With DFT-LDA, we obtain for ScPO4 (scandium phosphate) (space group Cmmm) an energy of formation of -2.81 eV per atom.
With HSE, we obtain for SrP4 (space group P2_1/c) an energy of formation of -0.54 eV per atom.
Calculations on HfZrTa2Ge2 (space group I4mm) with optB86b-vdW yield an energy of formation of -0.63 eV per atom.
With AM05, we obtain for Ti3CrN4 (space group Pm-3m) (remark: doubtful: it includes the strain energy of another functional's geometry) an energy of formation of -1.74 eV per atom.
Calculations on Al2BiPTe4 (space group P2/m) with BEEF-vdW yield an energy of formation of 0.06 eV per atom.
Calculations on TiRu2PtAl2 (space group Cmmm) with optB86b-vdW (remark: doubtful: it includes the strain energy of another functional's geometry) yield an energy of formation of -0.86 eV per atom.
Calculations on BaGa4Si3 (space group P4/mmm) with vdW-DF-C09 yield an energy of formation of -0.20 eV per atom.
With RPA@r2SCAN, we obtain for Zr2MoPt (space group Fm-3m) an energy of formation of -0.59 eV per atom.
With SevenNet-0 (machine-learned potential), we obtain for RbKO (space group F-43m) an energy of formation of -0.99 eV per atom.
Calculations on SnAs2S2Te2 (space group R3m) with rVV10 yield an energy of formation of -0.15 eV per atom.
Calculations on Bi3SbIn4O12 (space group Pm) with r2SCAN+D4 (remark: doubtful: it includes the strain energy of another functional's geometry) yield an energy of formation of -1.58 eV per atom.
Calculations on Ti3Pt2Si (space group P4/mmm) with GGA-PBEsol yield an energy of formation of -0.84 eV per atom.
Calculations on SrCaRh2Zn (space group Imm2) with MS-PBEl yield an energy of formation of -0.29 eV per atom.
With N12, we obtain for CaIrZn (space group Imma) an energy of formation of -0.34 eV per atom.
Calculations on BaLaCuS3 (space group Cmcm) with HSE yield an energy of formation of -1.95 eV per atom.
With vdW-DF-cx, we obtain for CaIn2P2 (space group R-3m) (remark: doubtful: it includes the strain energy of another functional's geometry) an energy of formation of -0.61 eV per atom.
With GGA-PBEsol, we obtain for HfTaWMo (space group Pm) an energy of formation of 0.03 eV per atom.
Calculations on Mg2CdZnS4 (space group R3m) with r2SCAN+D3(BJ) (remark: doubtful: it includes the strain energy of another functional's geometry) yield an energy of formation of -1.26 eV per atom.
Calculations on Hg2Pb5S4Se3 (space group R3m) with r²SCAN yield an energy of formation of -0.50 eV per atom.
With DFT-LDA, we obtain for ZrNiCuIn (space group F-43m) an energy of formation of -0.40 eV per atom.
With vdW-DF2, we obtain for B4NP2As (space group Pmm2) an energy of formation of -0.19 eV per atom.
Calculations on NbTi3Si4 (space group Pm) with SevenNet-l3i5 (machine-learned potential) yield an energy of formation of -0.75 eV per atom.
With optB88-vdW, we obtain for ScRh2PtB (space group P4/mmm) (remark: doubtful: it includes the strain energy of another functional's geometry) an energy of formation of -0.80 eV per atom.
Calculations on YAgTe2 (space group P-3m1) with GGA-PBEsol yield an energy of formation of -0.90 eV per atom.